According to r2SCAN, orthorhombic HfTi₂As (space group Cmcm) has a net magnetization of 0.00 Bohr magnetons per atom.
At the r2SCAN level, tetragonal CaPt₄Ga₂ (space group I4/mmm) shows a compression modulus of 159 GPa.
According to r2SCAN, half-Heusler MgPtSb has a ρ of 9.09 g/cm3, a decomposition energy (negative if stable) of -101 meV/atom, a cohesive energy of the solid of 4.10 eV per atom and a N(E_F) of 0.40 per eV per atom.
At the r²SCAN+rVV10 level, MgBeTe2 (space group I-42d) shows an ionisation energy of a hydrogen-like donor of 84.6 meV, an effective Bohr radius of a hydrogenic donor of 10.6 Å and an effective static dielectric constant seen by a point charge of 8.1.